Calculated properties

1. GePb3C3Sn (space group Cm): PET-OMat-S (machine-learned potential) shear modulus (Hill average) 42.57 GPa, Young's modulus (Hill average) 106.2 GPa, highest zone-centre vibration of the computed cell 512.8 cm⁻¹, Poisson's ratio (Hill average) 0.247, longitudinal speed of sound in a polycrystal 3.924 km/s, transverse speed of sound in a polycrystal 2.276 km/s
2. Mg2CdZnO4 (space group R3m): MACE-MPA-0 (machine-learned potential) shear modulus (Hill average) 68.46 GPa, Young's modulus (Hill average) 178.2 GPa, elastic constant C11 248.7 GPa, elastic constant C12 100.6 GPa, elastic constant C13 91.85 GPa, elastic constant C33 280.1 GPa
3. GaAl3N3Sb (space group Amm2): PET-OMat-S (machine-learned potential) shear modulus (Hill average) 60.48 GPa, Young's modulus (Hill average) 151.3 GPa, Poisson's ratio (Hill average) 0.251, longitudinal speed of sound in a polycrystal 6.337 km/s, transverse speed of sound in a polycrystal 3.656 km/s, elastic Debye temperature 496.4 K
4. NbRuRhPt (space group Pmmm): PET-OMAD-S (machine-learned potential) shear modulus (Hill average) 157.0 GPa, Young's modulus (Hill average) 390.9 GPa, Poisson's ratio (Hill average) 0.245, longitudinal speed of sound in a polycrystal 5.750 km/s, transverse speed of sound in a polycrystal 3.341 km/s, elastic Debye temperature 452.4 K
5. CdGaAlSTe2Se (space group P1): PET-MAD-S 1.6+D3(BJ) (machine-learned potential) shear modulus (Hill average) 19.89 GPa, Young's modulus (Hill average) 50.65 GPa, highest zone-centre vibration of the computed cell 406.6 cm⁻¹, energy of mixing from CdGaAlSSe3 and CdGaAlSTe3 in the P1 structure 4.382 meV/atom, Poisson's ratio (Hill average) 0.274, longitudinal speed of sound in a polycrystal 3.615 km/s
6. Ta2AsPO10 (space group P-4m2): DFT-PBEsol shear modulus (Hill average) 67.87 GPa, Young's modulus (Hill average) 175.4 GPa, highest zone-centre vibration of the computed cell 1068 cm⁻¹, Poisson's ratio (Hill average) 0.292, longitudinal speed of sound in a polycrystal 6.187 km/s, transverse speed of sound in a polycrystal 3.351 km/s
7. In3GaAlSb5 (space group Imm2): DFT-PBEsol shear modulus (Hill average) 23.51 GPa, Young's modulus (Hill average) 60.27 GPa, Poisson's ratio (Hill average) 0.282, Vickers hardness (empirical estimate) 3.550 GPa, longitudinal speed of sound in a polycrystal 3.781 km/s, transverse speed of sound in a polycrystal 2.085 km/s
8. BeZnSn2As4 (space group I-4): MACE-MPA-0 (machine-learned potential) shear modulus (Hill average) 28.82 GPa, Young's modulus (Hill average) 75.00 GPa, elastic constant C11 88.72 GPa, elastic constant C12 48.92 GPa, elastic constant C13 50.88 GPa, elastic constant C33 86.74 GPa
9. Al5AsSb4 (space group I-4): PET-OMat-S+D3(BJ) (machine-learned potential) shear modulus (Hill average) 30.72 GPa, Young's modulus (Hill average) 78.17 GPa, elastic constant C11 91.54 GPa, elastic constant C12 36.35 GPa, elastic constant C13 43.68 GPa, elastic constant C33 84.22 GPa
10. AuAlSe2 (space group Pccm): rVV10 shear modulus (Hill average) 13.68 GPa, Young's modulus (Hill average) 34.72 GPa, highest zone-centre vibration of the computed cell 408.7 cm⁻¹, Poisson's ratio (Hill average) 0.269
11. chalcopyrite CuBS2: DFT-PBEsol shear modulus (Hill average) 67.35 GPa, Young's modulus (Hill average) 171.8 GPa, elastic constant C11 190.8 GPa, elastic constant C12 98.42 GPa, elastic constant C13 97.11 GPa, elastic constant C33 180.2 GPa
12. Cs2LiAlCl6 (space group Fm-3m): DFT-PBEsol shear modulus (Hill average) 13.05 GPa, Young's modulus (Hill average) 33.40 GPa, elastic constant C11 35.16 GPa, elastic constant C12 20.39 GPa, elastic constant C44 19.09 GPa
13. Ca2AuCuP2 (space group P-6m2): DFT-HSE06 shear modulus (Hill average) 44.77 GPa, Young's modulus (Hill average) 112.1 GPa, elastic constant C11 177.2 GPa, elastic constant C12 70.93 GPa, elastic constant C13 32.39 GPa, elastic constant C33 97.21 GPa
14. Ti3PtCo2 (space group P4/mmm): PET-OMat-S (machine-learned potential) shear modulus (Hill average) 51.66 GPa, Young's modulus (Hill average) 140.8 GPa, elastic constant C11 227.9 GPa, elastic constant C12 124.1 GPa, elastic constant C13 146.8 GPa, elastic constant C33 257.0 GPa
15. Ta2Mo (space group P-3m1): EAM (force field) shear modulus (Hill average) 79.69 GPa, Young's modulus (Hill average) 212.0 GPa, elastic constant C11 323.9 GPa, elastic constant C12 156.7 GPa, elastic constant C13 144.2 GPa, elastic constant C33 336.5 GPa
16. Hg3ZnSeTe3 (space group Pmm2): DFT-PBEsol shear modulus (Hill average) 15.74 GPa, Young's modulus (Hill average) 42.39 GPa, Poisson's ratio (Hill average) 0.346, longitudinal speed of sound in a polycrystal 2.992 km/s, transverse speed of sound in a polycrystal 1.451 km/s, elastic Debye temperature 154.0 K
17. HfSnO4 (space group Pmmm): DFT-r2SCAN shear modulus (Hill average) 105.2 GPa, Young's modulus (Hill average) 272.4 GPa, Poisson's ratio (Hill average) 0.294, longitudinal speed of sound in a polycrystal 6.662 km/s, transverse speed of sound in a polycrystal 3.596 km/s
18. CsLiPtF6 (space group P312): PET-OMAD-S (machine-learned potential) shear modulus (Hill average) 10.29 GPa, Young's modulus (Hill average) 27.08 GPa, elastic constant C11 35.37 GPa, elastic constant C12 16.20 GPa, elastic constant C13 17.76 GPa, elastic constant C33 48.61 GPa
19. CoZnSi (space group P21/m): MACE-MPA-0 (machine-learned potential) shear modulus (Hill average) 59.60 GPa, Young's modulus (Hill average) 152.9 GPa, Poisson's ratio (Hill average) 0.283, longitudinal speed of sound in a polycrystal 5.718 km/s, transverse speed of sound in a polycrystal 3.146 km/s, elastic Debye temperature 433.1 K
20. Hf2N2O (space group I4/mmm): DFT-PBEsol shear modulus (Hill average) 43.73 GPa, Young's modulus (Hill average) 120.8 GPa, elastic constant C11 210.4 GPa, elastic constant C12 147.1 GPa, elastic constant C13 136.5 GPa
21. Ga5SbAs4 (space group I-4): DFT-PBEsol shear modulus (Hill average) 40.24 GPa, Young's modulus (Hill average) 100.1 GPa, elastic constant C11 110.9 GPa, elastic constant C12 37.90 GPa, elastic constant C13 46.31 GPa
22. W3Mo6MnCr2 (space group Imm2): MACE-MPA-0 (machine-learned potential) shear modulus (Hill average) 117.1 GPa, Young's modulus (Hill average) 311.5 GPa, highest zone-centre vibration of the computed cell 262.3 cm⁻¹, energy of mixing from WMo2Cr and WMo2Mn in the F-43m structure -6.930 meV/atom, Poisson's ratio (Hill average) 0.330, longitudinal speed of sound in a polycrystal 6.199 km/s
23. Ba2Pd2Si3Ge3 (space group C2): PET-OMat-S (machine-learned potential) shear modulus (Hill average) 35.94 GPa, Young's modulus (Hill average) 91.88 GPa, highest zone-centre vibration of the computed cell 279.2 cm⁻¹, energy of mixing from BaPdSi3 and BaPdGe3 in the I4mm structure 12.55 meV/atom, Poisson's ratio (Hill average) 0.278, longitudinal speed of sound in a polycrystal 4.352 km/s
24. ZrGe2O6 (space group P-31m): DFT-PBEsol shear modulus (Hill average) 117.8 GPa, Young's modulus (Hill average) 300.8 GPa, elastic constant C11 397.5 GPa, elastic constant C12 163.5 GPa, elastic constant C13 152.3 GPa